First-principles data

r2SCAN+rVV10 run on α-cristobalite SiO2(101) with 4.9 single silanols per nm², band of the Hf-O stretch of O bonded to B and Hf (one mode per cell) at the reacting site after the step B-O-H* + HfCl4 → B-O-HfCl3* + HCl (earlier: BCl3 binds at O-H and loses Cl as HCl, then H2O replaces the grafted group's Cl with OH, releasing HCl (twice)), 1.6 nm² cell (remark: not checked against measurements; the product may have lower forms; less sure, as it couples to atoms that were held) finished: IIR per cell (E ⊥ surface) = 77 km/mol
rev-vdW-DF2 run on otherwise clean Si(001)-2×1, with its top layer of Ge, band of the Ge-H stretch of GeH bonded to Ge and two Si (one mode per cell) at the reacting site after the step SiH2* → SiH* + H* (bridging neighbouring atoms of two dimers in one row (Ge and Ge)), 2.4 nm² cell (remark: not checked against measurements; the product may have lower forms) finished: IIR per cell (E ⊥ surface) = 17 km/mol
DFT-PBEsol run on β-Si3N4(0001) with 6.0 F and 6.0 NH per nm², band of the antisymmetric Si-N stretch of NH bonded to two Si (mixed with the bend of NH bonded to two Si; Si-F stretch of F bonded to Si; 9 modes per cell), 1.5 nm² cell (remark: not checked against measurements) finished: IIR per cell (E ⊥ surface) = 13 km/mol
DFT-PBEsol run on amorphous InGaZnO4 with 6.9 OH per nm², band of the O-H stretch of weakly hydrogen-bonded OH bonded to Ga and W (one mode per cell) at the reacting site after the step O-H* + WF6 → O-WF5* + HF, 1.2 nm² cell (remark: not checked against measurements; one small patch, and a learned potential made the glass; the product may have lower forms) finished: IIR per cell (E ⊥ surface) = 19 km/mol